compound, symmetry, case, theory, remark, result
In4Co4BiSb3, No. 215, "uniaxially strained by +2% along [110], zero transverse strain", rVV10, -, electronic density of states near the Fermi level (within about 0.4 eV) 0.788 states/eV per atom
NiAgCu3Al2, No. 8, -, BEEF-vdW, doubtful: it relaxed to a cell whose proportions differ from the given one's by over 8%, electronic density of states near the Fermi level (within about 0.4 eV) 0.338 states/eV per atom; energy relative to the composition-weighted average of Ag2Cu3Al2 and Ni2Cu3Al2 in their C2/m forms 13.56 meV per atom
rock-salt VN, No. 225, -, PBEsol+SOC, -, electronic density of states near the Fermi level (within about 0.4 eV) 0.830 states/eV per atom
PtRuNi2Si2, No. 99, -, TPSS, -, electronic density of states near the Fermi level (within about 0.4 eV) 0.739 states/eV per atom
La3YC8, No. 71, -, HSE06, -, electronic density of states near the Fermi level (within about 0.4 eV) 0.271 states/eV per atom; arithmetic mean of the Voigt and Reuss shear moduli 41.18 GPa; Hill-averaged Young's modulus 108.9 GPa; highest zone-center phonon frequency of the computed cell 1736 cm⁻¹; energy relative to the composition-weighted average of YC2 and LaC2 in their I4/mmm forms 25.27 meV per atom; VRH Poisson's ratio 0.322
TaNiCu4, No. 216, -, PBEsol, -, electronic density of states near the Fermi level (within about 0.4 eV) 0.491 states/eV per atom
Zr2AlC, No. 160, -, TASK, -, electronic density of states near the Fermi level (within about 0.4 eV) 0.338 states/eV per atom
ScMo5, No. 123, -, HSE06, -, electronic density of states near the Fermi level (within about 0.4 eV) 0.647 states/eV per atom
Ta10PdPt, C2/m, -, rVV10, -, electronic density of states near the Fermi level (within about 0.4 eV) 0.875 states/eV per atom
SrRu2SiGe, No. 107, -, PBEsol, doubtful: it relaxed to a cell whose proportions differ from the given one's by over 8%, electronic density of states near the Fermi level (within about 0.4 eV) 0.467 states/eV per atom; highest zone-center phonon frequency of the computed cell 393.3 cm⁻¹; energy relative to the composition-weighted average of SrRu2Ge2 and SrRu2Si2 in their I4/mmm forms -4.163 meV per atom
SrAgAl2Si, No. 44, -, r²SCAN+D3(BJ)-ATM, -, electronic density of states near the Fermi level (within about 0.4 eV) 0.213 states/eV per atom
Ag2CuAl, No. 123, -, vdW-DF-cx, -, electronic density of states near the Fermi level (within about 0.4 eV) 0.294 states/eV per atom
Co3Al2Ga, No. 164, -, r2SCAN, -, electronic density of states near the Fermi level (within about 0.4 eV) 0.500 states/eV per atom; arithmetic mean of the Voigt and Reuss shear moduli 123.9 GPa; Hill-averaged Young's modulus 308.4 GPa; highest zone-center phonon frequency of the computed cell 369.9 cm⁻¹; energy relative to the composition-weighted average of CoAl and CoGa in their Pm-3m forms -0.482 meV per atom; VRH Poisson's ratio 0.244
HfMoSn2S8, No. 12, -, mBEEF, -, electronic density of states near the Fermi level (within about 0.4 eV) 0.432 states/eV per atom
Y3PdAg2, No. 12, -, r²SCAN+rVV10, -, electronic density of states near the Fermi level (within about 0.4 eV) 0.639 states/eV per atom
ZnCP2, C2/m, -, rVV10, -, electronic density of states near the Fermi level (within about 0.4 eV) 0.385 states/eV per atom; arithmetic mean of the Voigt and Reuss shear moduli 11.75 GPa; Hill-averaged Young's modulus 32.48 GPa; highest zone-center phonon frequency of the computed cell 1213 cm⁻¹; VRH Poisson's ratio 0.382